{"formula": "Ca₄Cu₃P₃", "sg": "R3m", "xc": "DFT-r2SCAN", "theoretical density [g cm⁻³]": 3.51, "E_compound − E_competing phases [meV atom⁻¹]": 75, "atomisation energy per atom [eV/atom]": 3.92, "total density of states (TDOS) at EF [per eV per atom]": 0.22}
{"formula": "BaCuC", "sg": "C2/m", "xc": "DFT-r2SCAN", "theoretical density [g cm⁻³]": 4.98, "atomisation energy per atom [eV/atom]": 4.50, "total density of states (TDOS) at EF [per eV per atom]": 0.54}
{"formula": "Ag2BrCl", "sg": "P4/mmm", "xc": "r²SCAN+rVV10", "theoretical density [g cm⁻³]": 6.18, "E_compound − E_competing phases [meV atom⁻¹]": 7, "atomisation energy per atom [eV/atom]": 2.83}
{"formula": "KCuTe", "sg": "P6₃/mmc", "xc": "r²SCAN+rVV10", "theoretical density [g cm⁻³]": 4.56, "E_compound − E_competing phases [meV atom⁻¹]": 2, "atomisation energy per atom [eV/atom]": 3.21}
{"formula": "NbCo2Ni", "sg": "P4/mmm", "xc": "DFT-r2SCAN", "theoretical density [g cm⁻³]": 9.42, "atomisation energy per atom [eV/atom]": 5.23, "total density of states (TDOS) at EF [per eV per atom]": 0.296}
{"formula": "TlCu₂₇I₂₈", "sg": "P3", "xc": "r²SCAN+rVV10", "theoretical density [g cm⁻³]": 5.92, "E_compound − E_competing phases [meV atom⁻¹]": 50, "atomisation energy per atom [eV/atom]": 2.92}
{"formula": "AcAlO3", "sg": "Pnma", "xc": "DFT-r2SCAN", "theoretical density [g cm⁻³]": 6.61, "E_compound − E_competing phases [meV atom⁻¹]": 136, "atomisation energy per atom [eV/atom]": 6.59}
{"formula": "TmNiBC", "sg": "P4/nmm", "xc": "DFT-r2SCAN", "theoretical density [g cm⁻³]": 8.98, "E_compound − E_competing phases [meV atom⁻¹]": -62, "total density of states (TDOS) at EF [per eV per atom]": 0.16}
{"formula": "Nd₃BiO₄Cl₄", "sg": "Pmm2", "xc": "DFT-r2SCAN", "theoretical density [g cm⁻³]": 6.27, "E_compound − E_competing phases [meV atom⁻¹]": -8}
{"formula": "LaRhGe", "sg": "Pnma", "xc": "DFT-r2SCAN", "theoretical density [g cm⁻³]": 8.52, "E_compound − E_competing phases [meV atom⁻¹]": 31, "atomisation energy per atom [eV/atom]": 5.37, "total density of states (TDOS) at EF [per eV per atom]": 0.31}
{"formula": "Li₂PtSi₃", "sg": "Cmcm", "xc": "DFT-r2SCAN", "theoretical density [g cm⁻³]": 5.54, "E_compound − E_competing phases [meV atom⁻¹]": 158, "atomisation energy per atom [eV/atom]": 4.18, "total density of states (TDOS) at EF [per eV per atom]": 0.22}
{"formula": "K₃Al₂As₃", "sg": "F4̄3m", "xc": "r²SCAN+rVV10", "theoretical density [g cm⁻³]": 2.12, "E_compound − E_competing phases [meV atom⁻¹]": 308, "atomisation energy per atom [eV/atom]": 2.84, "total density of states (TDOS) at EF [per eV per atom]": 0.85}
{"formula": "AlWReO8", "sg": "P2/m", "xc": "DFT-r2SCAN", "theoretical density [g cm⁻³]": 5.36, "E_compound − E_competing phases [meV atom⁻¹]": 21, "atomisation energy per atom [eV/atom]": 6.07}
{"formula": "Ba3S2F2", "sg": "R-3m", "xc": "r²SCAN+rVV10", "theoretical density [g cm⁻³]": 4.53, "E_compound − E_competing phases [meV atom⁻¹]": 14, "atomisation energy per atom [eV/atom]": 5.28}
{"formula": "Sr₃Pd₂As₂", "sg": "Immm", "xc": "DFT-r2SCAN", "theoretical density [g cm⁻³]": 5.66, "E_compound − E_competing phases [meV atom⁻¹]": 47, "atomisation energy per atom [eV/atom]": 3.79, "total density of states (TDOS) at EF [per eV per atom]": 0.31}
{"formula": "BaY₂PdO₅", "sg": "P4/mbm", "xc": "DFT-r2SCAN", "theoretical density [g cm⁻³]": 6.67, "E_compound − E_competing phases [meV atom⁻¹]": -2, "atomisation energy per atom [eV/atom]": 6.13}